Computed values

Task: estimate the HSE06 hybrid DFT result for GeP2 (Pmc21).
Answer: theoretical minimum direct band gap 1.93 eV

Task: estimate the HSE06 hybrid DFT result for monoclinic CuLi2O4Ta (C2/m, No. 12).
Answer: theoretical minimum direct band gap 3.21 eV

Q: What does HSE06 hybrid DFT give for cubic potassium tetrathiovanadate(V) (I-43m, No. 217)?
A: The theoretical minimum direct band gap is 2.46 eV.

Q: What does HSE06 hybrid DFT give for monoclinic rubidium fluorosulfite (P2_1/m, No. 11)?
A: The theoretical minimum direct band gap is 5.73 eV.

Task: estimate the HSE06 hybrid DFT result for Li8CuN3 (P6/mmm).
Answer: theoretical minimum direct band gap 1.82 eV

Task: estimate the HSE06 hybrid DFT result for Li3MnCuAs2 (P63mc).
Answer: theoretical minimum direct band gap 1.25 eV

Q: What does HSE06 hybrid DFT give for SrMgAsF (P4/nmm)?
A: The theoretical minimum direct band gap is 2.16 eV.

Q: What does HSE06 hybrid DFT give for monoclinic BiO2Pb2 (P2_1/c, No. 14)?
A: The theoretical minimum direct band gap is 1.06 eV.

Task: estimate the HSE06 hybrid DFT result for tetragonal titanium nitride fluoride (P4/nmm, No. 129).
Answer: theoretical minimum direct band gap 2.97 eV

Q: What does HSE06 hybrid DFT give for SbTeI (C2/m)?
A: The theoretical minimum direct band gap is 1.70 eV.

Task: estimate the r²SCAN+rVV10 result for PdZrSe2S2 (R-3m).
Answer: theoretical minimum direct band gap 0.88 eV

Task: estimate the HSE06 hybrid DFT result for Tl5Se2Br (I4/mcm).
Answer: theoretical minimum direct band gap 0.52 eV

Q: What does r2SCAN meta-GGA give for cubic Na2Nb2O12Si3 (P2_13, No. 198)?
A: The theoretical minimum direct band gap is 4.00 eV.

Q: What does HSE06 hybrid DFT give for monoclinic HNaO3PTl (C2, No. 5)?
A: The theoretical minimum direct band gap is 5.23 eV.

Q: What does HSE06 hybrid DFT give for tetragonal barium zinc orthosilicate (I-4, No. 82)?
A: The theoretical minimum direct band gap is 5.91 eV.

Q: What does HSE06 hybrid DFT give for NiSiS (Pca21)?
A: The theoretical minimum direct band gap is 1.20 eV.

Task: estimate the HSE06 hybrid DFT result for stannite-type copper zinc silicon selenide.
Answer: theoretical minimum direct band gap 1.57 eV
Measurements on Cu2ZnSiSe4 (wurtz-stannite, Pmn21) find a smallest direct gap of 2.35 eV (300 K).

Task: estimate the r²SCAN+rVV10 result for tetragonal H4K2Mg (I4/mmm, No. 139).
Answer: theoretical minimum direct band gap 4.35 eV

Q: What does HSE06 hybrid DFT give for Na2HfF6 (P42/mnm)?
A: The theoretical minimum direct band gap is 9.39 eV.

Task: estimate the HSE06 hybrid DFT result for RbSnF3 (R3m).
Answer: theoretical minimum direct band gap 5.59 eV

Q: What does HSE06 hybrid DFT give for monoclinic sulfuric anhydride (P2_1/c, No. 14)?
A: The theoretical minimum direct band gap is 7.59 eV.

Task: estimate the HSE06 hybrid DFT result for trigonal Au3RbSe2 (P-3m1, No. 164).
Answer: theoretical minimum direct band gap 2.55 eV and bandgap calculated with spin–orbit coupling (SOC) 1.73 eV

Task: estimate the HSE06 hybrid DFT result for rhombohedral O6SbYZn2 (R3, No. 146).
Answer: theoretical minimum direct band gap 4.23 eV and ρ 6.15 g/cm^3

Task: estimate the HSE06 hybrid DFT result for rhombohedral F6GeHg3 (R-3, No. 148).
Answer: theoretical minimum direct band gap 3.37 eV